Computed values

* Ag at the coherent interface of Cu(111) with two sheets of h-BN, one solute atom per 0.66 nm², matched at 1:1 surface cells, rotated by 0°, BN strained by 0.7% and 0.7%: RPBE+D4 (remark: not checked against measurements; an idealized interface, with no sites tried inside the BN) E$_{seg}$ at the most favorable segregation site, relative to a substitutional site in bulk Cu (negative if bound) -0.58 eV
* reaction Ru(EtCp)2* → Ru(EtCp)* + (EtCp)* on Ru(0001) precovered with 1.3 (EtCp) per nm², surface cell area 1.59 nm²: r2SCAN+rVV10//rev-vdW-DF2 (remark: the same calculation in rev-vdW-DF2 missed its lab check on clean surfaces' barriers; DFT didn't follow the whole path) transition-state energy relative to the adsorbed reactant 1.54 eV, transition-state level on the energy profile, with the gas-phase reactant as zero 0.11 eV
* O vacancy near the interface of monoclinic ZrO$_{2}$(001) on amorphous SiO$_{2}$, 0.2 Å into the monoclinic ZrO2 from interface 1, total charge +1, reaction: H in the O vacancy → the vacancy + H on a nearby anion: HISS (remark: one path at one site in one model; a route with other bond changes is lower; not checked against measurements) E$_{TS}$ − E$_{IS}$ 2.67 eV, activation energy for the reverse reaction, E$_{a}$,r 0.72 eV
* dissociative electron capture by gaseous InHFCl to give InHCl⁻ and atomic fluorine: ωB97M-V//ωB97X-D3(BJ) (remark: not checked against measurements) thermochemical threshold at 0 K 2.61 eV
* amorphous InGaZnO$_{4}$, O atom (bonded to 1 In, 1 Ga and 2 Zn at 1.83 to 2.23 Å), defect-free quenched configuration #8: LAK on r2SCAN geometries (remark: such values missed their lab check; a learned potential made the glass) electric quadrupole coupling constant C_Q of the O-17 nucleus 3.02 MHz
* gas-phase MoO$_{2}$Cl$_{2}$ fragmenting into MoO$_{2}$Cl and atomic chlorine: ωB97M-V//ωB97X-D3(BJ) (remark: not checked against measurements) BDE(0 K) 4.10 eV
* entrance-channel complex of the gas-phase InF$_{3}$ + Si$_{2}$H$_{6}$ → In(SiH$_{3}$)F$_{2}$ + SiH$_{3}$F silylation, S = 0: ωB97X-D3(BJ) distance between the Si and F atoms that become bonded in the reaction 2.93 Å, Mayer bond order of the Si–F bond formed in the reaction 0.04
* gas-phase dissociative ionization e⁻ + AlMe(NHtBu) → AlMe + NHtBu⁺ (rearranged) + 2 e⁻: r2SCAN-D4//ωB97X-D3(BJ) (remark: not checked against measurements) thermochemical threshold at 0 K 7.89 eV
* aqueous Si-Si cleavage reaction between HF and the Si(OH)$_{3}$-SiH$_{3}$ cluster model of silicon, 1 further explicit water, etchant at 1 mol/L, an alternative to the lowest path found, associative path: r2SCAN-D4/SMD//B3LYP-D4 (remark: this method missed its lab check) free energy of activation ΔG$_{act}$ (25 °C, max. rise from reactants or any prior minimum) 96.3 kJ mol⁻¹
* Mo(110)-(2×1)-O (θ = 1/2, 3-fold hollow sites), Cl atom (bonded to 3 Mo of the surface) of reacted HfCl4 (split into Cl3Hf (on Mo and O) and Cl (on Mo)), surface concentration Γ = 0.89 nm⁻²: r2SCAN on r2SCAN+rVV10 geometries (remark: other products may be lower) ground-state QTAIM charge of Cl -0.57 e, Bader atomic charge q(Cl) in the core-hole final state, hole charge counted -0.04 e, extra electrons in the adsorbate's Bader volumes with the core hole relative to the ground state (overestimate of charge transfer) 0.53
* splitting of chemisorbed CF$_{2}$C(O)CHC(CF$_{3}$)O into adsorbed CF$_{3}$CCHC(CF$_{2}$)O and an oxygen adatom on Al-terminated θ-CuAl$_{2}$(001): harmonic transition-state theory on RPBE//rev-vdW-DF2 (remark: further bonds break past the saddle) log10 of the rate constant of the forward reaction in s⁻¹ at 200 °C 10.6, log10 of the rate constant of the forward reaction in s⁻¹ at 300 °C 11.1, log10 of the rate constant of the forward reaction in s⁻¹ at 400 °C 11.4, log10 of the reverse rate constant in s⁻¹ at 300 °C, per site at unit coverages -2.1
* gas-phase reaction Si(nPr)(OMe)3 + HF → Si(nPr)F(OMe)2 + MeOH: ωB97M(2)//PBE0-D3(BJ) (remark: not checked against measurements; the barrier from the reactants' complex may be much higher) single-step enthalpy barrier at 298 K from separated reactants 50.4 kJ mol⁻¹
* Si2N2O (Cmc21), F on O's site, charge +1, Cs symmetry: r2SCAN meta-GGA average distance between the defect F atom and 2 neighboring Si atoms 1.788 Å, net spin magnetic moment 0 μB
* wurtzite AlN with Ga on 4.17% of the cation sites and La on 4.17% of the cation sites, stress-free, one quasi-random Al44Ga2La2N48 cell: r2SCAN+rVV10 static dielectric constant in the c-plane, strain-clamped 8.67, static k value along c at fixed strain 10.23
* bare α-Al2O3(0001), reaction SiMe3(NMe2) → SiMe3* + NMe2* (dissociative adsorption), 1.37 nm² cell: HSE06-D3(BJ)//r2SCAN+rVV10 (remark: not checked against measurements) reactant adsorption energy (negative if bound) -2.55 eV, reaction energy ΔE, separated reactants → product -1.52 eV, E(product, best site found) − E(separated reactants) -1.66 eV
* polar orthorhombic (Pca21) ZrO2 with Gd on 18.8% of the cation sites and compensating vacancies on 4.69% of the O sites, stress-free, one quasi-random Zr26Gd6O61 cell, uniform polarization reversal through the tetragonal structure: r2SCAN+rVV10 (remark: not checked against measurements; the polar phase is strongly distorted; a more distorted form of the stress-free polar phase is lower; the tetragonal structure is distorted; the reversed state isn't stable) barrier to the t-phase 5.0 meV per formula unit